Computed values

We ran PET-MAD-S 1.6 (machine-learned potential) on Al4Ga3As7 (R3m) (strained +0.75% in shear between [1-100] and [0001]) and found that its energy difference ΔE with respect to the unstrained lattice is 0.150 meV/atom and its τ_shear is 0.275 GPa.

When wurtzite GaAs (P6_3mc) (-2.4% (0001) biaxial strain) is calculated with r2SCAN, the energy difference ΔE with respect to the unstrained lattice is 15.30 meV/atom and the half-trace of the in-plane stress tensor (compression negative) is -4.683 GPa.

We ran r2SCAN on CuAu-I-type Ga2SbAs (+0.75% (100) biaxial strain) and found that its energy difference ΔE with respect to the unstrained lattice is 1.224 meV/atom and its half-trace of the in-plane stress tensor (compression negative) is 1.005 GPa.

When GaN (+1% (0001) biaxial strain) is calculated with PET-MAD-S 1.6+D3(BJ) (machine-learned potential), the energy difference ΔE with respect to the unstrained lattice is 2.993 meV/atom and the half-trace of the in-plane stress tensor (compression negative) is 4.206 GPa.

When GeSi2 (P3m1) (-1.6% (11-20) biaxial strain) is calculated with PBEsol, the energy difference ΔE with respect to the unstrained lattice is 6.514 meV/atom and the half-trace of the in-plane stress tensor (compression negative) is -3.177 GPa.

We ran PBEsol on Ru5Ir (P-6m2) (+2.4% uniaxial deformation along [1-100], cell otherwise fixed) and found that its energy difference ΔE with respect to the unstrained lattice is 13.39 meV/atom and its uniaxial stress (tension positive) is 13.88 GPa.

When a sheet of AlN (-1.6% uniaxial strain along a shortest lattice vector) is calculated with PET-OMAD-S (machine-learned potential), the energy difference ΔE with respect to the unstrained lattice is 3.695 meV/atom and the σ2D (uniaxial, tensile positive) is -1.737 N/m.

When Be2Ir4GaAl (R-3m) (+1.6% biaxial strain parallel to (0001), zero out-of-plane strain) is calculated with PET-OMat-S (machine-learned potential), the energy difference ΔE with respect to the unstrained lattice is 10.31 meV/atom and the half-trace of the in-plane stress tensor (compression negative) is 7.871 GPa.